DFT results

[PET-OMat-S+D3(BJ) (machine-learned potential)] YBiSSe₂ in R3m, No. 160: polycrystalline shear modulus in the Voigt-Reuss-Hill approximation = 17.43 GPa, Young's modulus E in the Hill approximation = 43.93 GPa, elastic tensor component C11 = 74.74 GPa, elastic tensor component C12 = 22.20 GPa, elastic tensor component C13 = 17.57 GPa, elastic tensor component C33 = 33.32 GPa
[EAM (force field)] AuCu2 in P-3m1, (11-20) surface, 4.2 Å film: surface energy = 1.68 J/m²
[PBEsol] SrIrP in P2₁3, No. 198, neutral Ir monovacancy, 24-atom simulation cell: density of states within about 0.4 eV of the Fermi energy = 0.313 states/eV per atom
[Buckingham (force field)] titanium(IV) oxide-II(001) surface in Pbcn, No. 60, film thickness 9.8 Å: surface energy = 1.90 J/m² [observed: TiO2 (rutile, P42/mnm): mean surface energy = 2.2 J/m² (calorimetry)]
[PBEsol] IrCu₂Al₃(010) surface in Cmmm, No. 65, film thickness 12.5 Å: mean distance to the closest neighbouring atom = 2.563 Å, slab thickness d between the centres of the outermost atoms = 10.72 Å, smallest interatomic separation = 2.551 Å
[LDA (VWN)] rock-salt zirconium(III) nitride(110) surface in Fm3̄m, No. 225, film thickness 11.3 Å (remark: doubtful: it includes the strain energy of another functional's geometry): surface energy = 3.09 J/m²
[AM05] beta-sodium aluminum dioxide(010) surface, film thickness 3.5 Å (remark: doubtful: it includes the strain energy of another functional's geometry): surface energy = 1.48 J/m²
[PBE] WMoS₄ in Pmmn, No. 59, 2D sheet, 3 layers thick: electron affinity (EA) = 4.18 eV
[PBE+D3(BJ)] Sb₄SeTe₅(010) surface in Cm, No. 8, film thickness 6.3 Å: work function = 4.15 eV
[PBE] Na2Li2TeSe in R3m, (11-20) surface, 9.4 Å film: IP = 4.26 eV
[RPBE] Cd2HgS2Se in P3m1, (11-20) surface, 8.5 Å film: IP = 5.57 eV
[PBEsol] CsCl-type nickel monoaluminide: incompressibility = 174 GPa [observed: bulk modulus = 166 GPa]